rhombohedral Ba3Lu4O9 (R3); DD-r2SCANH with spin-orbit coupling; Eg^dir − Eg (DD-r2SCANH) 0.00 eV
monoclinic Ag2CdSiTe3Se (Cm); DD-r2SCANH with spin-orbit coupling; Eg^dir − Eg (DD-r2SCANH) 0.00 eV
rhombohedral Ba2CuO2Br (R-3m); DD-r2SCANH with spin-orbit coupling; Eg^dir − Eg (DD-r2SCANH) 0.00 eV
monoclinic K3YF6 (P21/c); DD-r2SCANH with spin-orbit coupling; Eg^dir − Eg (DD-r2SCANH) 0.10 eV
orthorhombic MgZnS2 (Pna21); DD-r2SCANH with spin-orbit coupling; Eg^dir − Eg (DD-r2SCANH) 0.00 eV
Ba7W4O19 (C2/m); DD-r2SCANH with spin-orbit coupling; Eg^dir − Eg (DD-r2SCANH) 0.08 eV
cubic Zn4Te3S (P-43m); DD-r2SCANH with spin-orbit coupling; Eg^dir − Eg (DD-r2SCANH) 0.00 eV
BaCu2GeS4 (P3121); DD-r2SCANH with spin-orbit coupling; Eg^dir − Eg (DD-r2SCANH) 0.01 eV